DFT results

## cerium sesquisulfide (Ce2S3) (Pnma), (010) face, 7.9 Å film
PBEsol results
surface energy: 1.0 J/m²

## CaAl2Si2-type BaMg2As2, (11-20) face, 6.7 Å film
HSE06 results
surface energy: 0.7 J/m²

## HfNbAg (P4/nmm), (100) face, 8.5 Å film
r2SCAN results
surface energy: 2.0 J/m²

## Fr4RbBr5 (Immm), (010) face, 3.6 Å film
PBEsol results
surface energy: 0.1 J/m²

## Au3InSb2 (I4/mmm), (100) face, 4.0 Å film
HSE06 results
remark: doubtful: it includes the strain energy of another functional's geometry
surface energy: 0.4 J/m²

## Cs2AgVS4 (Fddd), (010) face, 7.0 Å film
r2SCAN results
surface energy: 0.2 J/m²

## CoTi2Si2 (P4/mbm), (100) face, 11.8 Å film
HSE06 results
remark: doubtful: it includes the strain energy of another functional's geometry
surface energy: 2.5 J/m²

## RbMgRhCl6 (P312), (11-20) face, 9.4 Å film
PBEsol results
surface energy: 0.4 J/m²

## YScFe2CGe2 (Cm), (010) face, 5.8 Å film
MACE-MPA-0 (machine-learned potential) results
surface energy: 1.7 J/m²

## Ir3Rh (I4/mmm), (100) surface, 9.5 Å film
HSE06 results
remark: doubtful: it includes the strain energy of another functional's geometry
surface energy: 3.2 J/m²

## ZrTa2 (P63/mmc), (10-10) face, 4.8 Å film
HSE06 results
remark: doubtful: it includes the strain energy of another functional's geometry
surface energy: 2.0 J/m²

## AuCu4 (I4/m), (110) face, 16.5 Å film
PET-OMat-S (machine-learned potential) results
surface energy: 1.5 J/m²
measured: Cu0.8Au0.2 (alloy): mean surface energy 1.16 J/m² (1123 K)